DFT results

compound, symmetry, functional, result
Au(AsF6)2, P-1, r2SCAN+rVV10 shifted to the HSE06 gap, n at 589 nm along the indicatrix axis 38° from the crystallographic c axis 1.50; 589 nm refractive index along an indicatrix axis inclined at 30° to b 1.57; n at 589 nm along the indicatrix axis 53° from the crystallographic c axis 1.58
Ta2Ru3, "I4/mmm, no. 139", r2SCAN, total DOS at the Fermi energy calculated with SOC 0.50 per eV per atom; spin-orbit-corrected cohesive energy E_coh 6.98 eV atom⁻¹